Calculated properties

gaseous SiClBr2I, name: dibromochloroiodosilane by G0W0@ωB97X-D3(BJ)//ωB97X-D3(BJ) (remark: not checked against measurements) -> binding energy of the occupied level numbered 10 from the HOMO, degenerate sets counted once 21.9 eV, binding energy of the occupied level numbered 11 from the HOMO, degenerate sets counted once 24.9 eV, binding energy of the occupied level numbered 12 from the HOMO, degenerate sets counted once 26.3 eV
gaseous GeH3(tBu), name: (tert-butyl)germane by G0W0@ωB97X-D3(BJ)//ωB97X-D3(BJ) (remark: not checked against measurements) -> binding energy of the occupied level numbered 10 from the HOMO, degenerate sets counted once 22.4 eV, binding energy of the occupied level numbered 11 from the HOMO, degenerate sets counted once 25.4 eV
gaseous BMe2(SiMe3), name: dimethyl(trimethylsilyl)borane by G0W0@ωB97X-D3(BJ)//ωB97X-D3(BJ) (remark: not checked against measurements) -> binding energy of the occupied level numbered 10 from the HOMO, degenerate sets counted once 21.9 eV, binding energy of the occupied level numbered 11 from the HOMO, degenerate sets counted once 22.8 eV